DFT results

Within r²SCAN, Pt$_{3}$La$_{2}$Ca$_{2}$ [R-3m, #166] is found to have a modulus of the lanthanum nuclear quadrupole coupling e²Qq/h of 20.7 MHz and a highest nuclear quadrupole resonance frequency of lanthanum of 4.44 MHz.

Within r²SCAN, Ga$_{3}$ZnPt$_{4}$La$_{2}$ [P-4m2, #115] is found to have a modulus of the zinc nuclear quadrupole coupling e²Qq/h of 0.611 MHz and a highest nuclear quadrupole resonance frequency of zinc of 0.183 MHz.

Zr$_{2}$HfGe$_{2}$ [P4/mbm, #127] was studied in r²SCAN, where its modulus of the zirconium nuclear quadrupole coupling e²Qq/h equals 4.76 MHz, its highest nuclear quadrupole resonance frequency of zirconium equals 1.39 MHz, its V$_{zz}$ at the Ge nucleus equals 7.16 ×10²¹ V/m², its η$_{Q}$(Ge) equals 0.11, its modulus of the germanium nuclear quadrupole coupling e²Qq/h equals 33.9 MHz and its highest nuclear quadrupole resonance frequency of germanium equals 5.65 MHz.

CuPd$_{8}$V$_{2}$ [C2/m, #12] was studied in r²SCAN, where its modulus of the copper nuclear quadrupole coupling e²Qq/h equals 2.85 MHz and its highest nuclear quadrupole resonance frequency of copper equals 1.55 MHz.

Within r²SCAN, CrSbSe$_{2}$ [R-3m, #166] is found to have a modulus of the antimony nuclear quadrupole coupling e²Qq/h of 302 MHz, a highest nuclear quadrupole resonance frequency of antimony of 90.6 MHz, a V$_{zz}$ at the Se nucleus of 12.2 ×10²¹ V/m² and a η$_{Q}$(Se) of 0.00.

Ca3ZnGa2 [Cmmm] was studied in r²SCAN, where its modulus of the gallium nuclear quadrupole coupling e²Qq/h equals 3.52 MHz and its highest nuclear quadrupole resonance frequency of gallium equals 1.78 MHz.

GaCu$_{3}$S$_{4}$ [I-42m, #121] was studied in r²SCAN, where its modulus of the sulfur nuclear quadrupole coupling e²Qq/h equals 7.77 MHz and its highest nuclear quadrupole resonance frequency of sulfur equals 3.90 MHz.

VBaCsS$_{4}$ [P2$_{1}$/m, #11] was studied in r2SCAN+rVV10, where its modulus of the barium nuclear quadrupole coupling e²Qq/h equals 39.7 MHz, its highest nuclear quadrupole resonance frequency of barium equals 22.8 MHz, its V$_{zz}$ at the V nucleus equals -1.77 ×10²¹ V/m², its η$_{Q}$(V) equals 0.70, its modulus of the vanadium nuclear quadrupole coupling e²Qq/h equals 2.22 MHz and its highest nuclear quadrupole resonance frequency of vanadium equals 0.452 MHz.

Within r²SCAN, InAu$_{5}$Sb [P4/mmm, #123] is found to have a modulus of the antimony nuclear quadrupole coupling e²Qq/h of 118 MHz and a highest nuclear quadrupole resonance frequency of antimony of 35.3 MHz.

Within r2SCAN+rVV10, Cs$_{3}$HClF [P2$_{1}$/m, #11] is found to have a modulus of the chlorine nuclear quadrupole coupling e²Qq/h of 1.94 MHz, a highest nuclear quadrupole resonance frequency of chlorine of 1.08 MHz, a V$_{zz}$ at the F nucleus of 0.63 ×10²¹ V/m² and a η$_{Q}$(F) of 0.43.

Within r²SCAN, SnScLa$_{2}$C [P4/mmm, #123] is found to have a modulus of the scandium nuclear quadrupole coupling e²Qq/h of 72.6 MHz, a highest nuclear quadrupole resonance frequency of scandium of 15.5 MHz, a V$_{zz}$ at the Sn nucleus of -11.0 ×10²¹ V/m², a η$_{Q}$(Sn) of 0.00 and a V$_{zz}$ at the C nucleus of 0.02 ×10²¹ V/m².

TiK₂Te₂S [No. 15] was studied in r2SCAN+rVV10, where its modulus of the titanium nuclear quadrupole coupling e²Qq/h equals 16.8 MHz, its highest nuclear quadrupole resonance frequency of titanium equals 3.31 MHz, its V$_{zz}$ at the Te nucleus equals -8.92 ×10²¹ V/m², its η$_{Q}$(Te) equals 0.96, its V$_{zz}$ at the S nucleus equals -1.81 ×10²¹ V/m² and its η$_{Q}$(S) equals 0.65.